Calculated properties

Calculations on the (010) facet of monoclinic SnGeSiN$_4$ (space group P2$_1$/m, #11) (slab thickness = 6.3 Å) with DFT (PBE) yield an electron affinity χ of 5.27 eV.

Calculations on the (110) facet of tetragonal ordered Mg$_{0.5}$Cd$_{0.5}$O (space group P4/mmm, #123) (slab thickness = 9.2 Å) with DFT (PBE) yield an electron affinity χ of 3.83 eV.

Calculations on rhombohedral K4ZnP2(11-20) (space group R-3m) (8.4 Å slab) with DFT (PBEsol) yield an electron affinity χ of 2.46 eV.

Calculations on the (11$\bar{2}$0) facet of trigonal NaSbTe$_2$ (space group P3m1, #156) (slab thickness = 10.4 Å) with r2SCAN meta-GGA (remark: doubtful: the cells may differ in a second way, such as a distortion that only some of them made, so their differences needn't come from the stated change) yield an electron affinity χ of 4.29 eV.

With DFT (PBE), we obtain for the (100) facet of monoclinic ordered GaP$_{0.5}$As$_{0.5}$ (space group C2/m, #12) (slab thickness = 13.1 Å) an electron affinity χ of 4.39 eV.

Calculations on the (110) facet of rutile-type SiO$_2$ (slab thickness = 11.9 Å) with rVV10 yield an electron affinity χ of 4.21 eV. In experiments on SiO2 (amorphous), the electron affinity is 0.9 eV (298 K).

With DFT (PBEsol), we obtain for the (11$\bar{2}$0) facet of trigonal AlGaNAs (space group P3m1, #156) (slab thickness = 3.6 Å) an electron affinity χ of 3.20 eV.

With DFT (PBE), we obtain for the (010) facet of orthorhombic ordered Ta$_{0.5}$Nb$_{0.5}$As$_{0.5}$P$_{0.5}$ (space group Imm2, #44) (slab thickness = 3.4 Å) an electron affinity χ of 4.84 eV.

Calculations on the (11$\bar{2}$0) facet of trigonal InBP$_2$ (space group P3m1, #156) (slab thickness = 3.7 Å) with PBE+D3(BJ) yield an electron affinity χ of 4.35 eV.

Calculations on a slab cut parallel to the (001) plane of CaRb$_2$H$_4$ (~15 Å thick) with rev-vdW-DF2 yield an electron affinity χ of 1.23 eV.

Calculations on a (0001) film of Sc2O3 (about 7 Å thick) with DFT (PBEsol) yield an electron affinity χ of 3.63 eV.

With PBE+D3(BJ), we obtain for a nanosheet of 3R-MoSe$_2$ (space group R3m, #160) (4 monolayers) (remark: doubtful) an electron affinity χ of 4.16 eV.

Calculations on the (010) surface of Sn3Ge3SeS2Te3 (space group Cm) (12.4 Å film) with DFT (PBE) yield an electron affinity χ of 3.97 eV.

Calculations on the (110) facet of cubic BSb (space group F$\bar{4}$3m, #216) (slab thickness = 7.5 Å) with RPBE yield an electron affinity χ of 4.36 eV.

With rev-vdW-DF2, we obtain for the (10$\bar{1}$0) facet of hexagonal InAlO$_3$ (space group P6$_3$/mmc, #194) (slab thickness = 11.4 Å) an electron affinity χ of 4.46 eV.

Calculations on the (11-20) surface of Ag2GaAlO4 (space group P-3m1) (6.0 Å film) with DFT (PBE) yield an electron affinity χ of 4.40 eV.

With DFT-LDA, we obtain for the (010) surface of MgCd2C3N6 (space group C2/m) (10.3 Å film) an electron affinity χ of 3.14 eV.

Calculations on a nanosheet of rhombohedral Sn$_2$GeSe$_6$ (space group R$\bar{3}$, #148) (3 monolayers) with DFT-LDA yield an electron affinity χ of 5.74 eV.

Calculations on the (100) surface of GeTiO4 (space group P-421m) (4.6 Å film) with DFT-LDA yield an electron affinity χ of 5.48 eV.

Calculations on the (11$\bar{2}$0) facet of O3-type CrNaS$_2$ (slab thickness = 7.1 Å) with BLYP yield an electron affinity χ of 3.58 eV.

Calculations on the (11$\bar{2}$0) facet of trigonal ordered Si$_{0.5}$Ge$_{0.25}$Sn$_{0.25}$ (space group P3m1, #156) (H-passivated thin film, t = 6.1 Å) with r2SCAN meta-GGA yield an electron affinity χ of 3.12 eV.

Calculations on the (100) facet of orthorhombic Ga$_3$NAs$_2$ (space group Imm2, #44) (slab thickness = 5.6 Å) with r²SCAN+D4 yield an electron affinity χ of 4.46 eV.

Calculations on the (10$\bar{1}$0) facet of w-AlN (slab thickness = 10.8 Å) with PBE+rVV10L yield an electron affinity χ of 3.16 eV. As measured, AlN (wurtzite, P63mc) has an electron affinity of 1.9 eV (298 K).

With DFT (PBEsol), we obtain for the (100) facet of tetragonal ScMgSe$_2$I (space group I$\bar{4}$m2, #119) (slab thickness = 4.3 Å) an electron affinity χ of 3.49 eV.

With PBE+D3(BJ), we obtain for a nanosheet of tetragonal SnF$_4$ (space group I4/mmm, #139) (4 monolayers) an electron affinity χ of 7.42 eV.

With HSE06@PBE, we obtain for the (10$\bar{1}$1) facet of lonsdaleite (C) (H-passivated thin film, t = 16.4 Å) an electron affinity χ of 0.72 eV.

Calculations on the (100) facet of tetragonal AlGa$_2$As$_2$Sb (space group I$\bar{4}$m2, #119) (slab thickness = 8.4 Å) with HSE06@PBE yield an electron affinity χ of 3.72 eV.

Calculations on the (11$\bar{2}$0) facet of hexagonal Ca$_2$SbBr (space group P$\bar{6}$m2, #187) (slab thickness = 5.3 Å) with HSE06@PBE yield an electron affinity χ of 2.46 eV.

With r²SCAN+D3(BJ), we obtain for a sheet of Bi4S3Se3 (space group C2/m) (1 layer) an electron affinity χ of 5.07 eV.

Calculations on the (11$\bar{2}$0) facet of rhombohedral ScNaSTe (space group R3m, #160) (slab thickness = 6.0 Å) with HSE06 hybrid DFT yield an electron affinity χ of 3.19 eV.

Calculations on the (101) surface of rutile TiO2 (space group P42/mnm) (12.5 Å film) with DFT (PBEsol) yield an electron affinity χ of 4.76 eV. When TiO2 (rutile, P42/mnm) is measured, the electron affinity is 4 eV (single crystal, derived from Au barrier height, assuming effective mass 9 m0, Au Schottky barrier).

Calculations on the (110) facet of tetragonal ordered RbCl$_{0.5}$I$_{0.5}$ (space group P4/mmm, #123) (slab thickness = 14.6 Å) with DFT (PBEsol) yield an electron affinity χ of 1.61 eV.